Within HISS, P on Si's site near the interface of SiO2 on Si3N4 (0.9 Å into the amorphous SiO2 from interface 2, at a site bonded to 1 N + 3 O) (remark: one site in one model; shallow levels aren't counted) is found to have a stable charge with the Fermi level at the VBM of amorphous Si3N4 of 1 e and a stable charge with the Fermi level at the CBM of amorphous Si3N4 of -1 e.